Simulation summary

Crystal & Space group & Case & measured & Method & Remark & Result \\
\hline
Sc$_{2}$Ir$_{5}$GaB$_{2}$ & P4/mbm, no. 127 & - & - & DFT-r2SCAN & - & mass density 14.24 g/cm^3; signed distance to the hull of all other phases (positive above) -88 meV/atom; atomization energy per atom 6.80 eV/atom; total density of states (TDOS) at E$_{F}$ 0.11 per eV per atom \\
WB$_{3}$P$_{5}$ & R3m, no. 160 & - & - & DFT-r2SCAN & - & formation energy -0.43 eV/atom \\
Ag$_{3}$CuF$_{6}$ & Fm-3m, no. 225 & - & - & DFT-r2SCAN & - & formation energy -1.36 eV/atom \\
RuICl$_{7}$ & C2, no. 5 & - & - & r2SCAN+rVV10 & - & mass density 3.22 g/cm^3; signed distance to the hull of all other phases (positive above) 19 meV/atom; atomization energy per atom 2.50 eV/atom \\
Mg$_{2}$ZrI$_{6}$ & P-3m1, no. 164 & - & - & r2SCAN+rVV10 & - & theoretical direct gap E$_{g}$^dir 0.24 eV \\
NiPdO$_{2}$ & R-3m, no. 166 & double counting: following, kelvin: 600 & - & PBEsol+DMFT at 600 K & - & magnetic-ion character at the poorer band edge in DMFT, set to 0 if gapless or if a wide band determines the gap 0.0 % \\
TlCuMn$_{2}$Te$_{3}$ & Cmme, no. 67 & - & - & r2SCAN+rVV10 & - & maximum spin polarization of the current over all directions 0.0 %; maximal altermagnetic spin-splitting energy 0.00 eV; average altermagnetic spin splitting 0.000 eV; energy gain of the most stable altermagnetic configuration over the lowest non-altermagnetic one -10.2 meV per magnetic atom \\
Ba$_{2}$Sr$_{2}$Os$_{2}$O$_{9}$ & P321, no. 150 & - & - & DFT-r2SCAN & - & mass density 7.42 g/cm^3; signed distance to the hull of all other phases (positive above) 5 meV/atom; atomization energy per atom 5.62 eV/atom \\
PbI2 & P42/nmc & - & PbI2 (2H, P-3m1): density 6.16 g/cm³; PbI2 (P-3m1): cohesive energy 2.02 eV per atom (heats of formation) & DFT-PBE & - & mass density 5.86 g/cm^3; signed distance to the hull of all other phases (positive above) 113 meV/atom; atomization energy per atom 2.42 eV/atom \\
BaPd$_{2}$SbF & P4/nmm, no. 129 & - & - & r2SCAN+rVV10 & - & average volume per atom 22.7 Å3/atom \\
K$_{2}$AgBi & Cmcm, no. 63 & - & - & r2SCAN+rVV10 & - & magnetic moment per atom 0.00 μ_B/atom \\
NaMnPd$_{2}$O$_{6}$ & C2/m, no. 12 & - & - & r2SCAN+U & the magnetic order is undecided & largest local moment 3.38 μB; magnetization 0.35 T; E(lowest non-FM order) − E(FM) 0.0 meV per magnetic atom \\